compound	space group	case	method	remark	equilibrium activation energy of diffusion by Rh vacancies, from its most stable site (Rh-rich) [eV]	equilibrium activation energy of diffusion by Rh vacancies, from its most stable site (Al-rich) [eV]
AlRh	Pm-3m, #221	Sb impurity, chemical-potential range limited by precipitation of the pure elements or by vacancies forming spontaneously, without other compounds as competing phases	optB86b-vdW on r2SCAN geometries	the same calculation in r2SCAN missed its lab check; may not be converged with the cell's size; this route is in doubt	8.52	3.33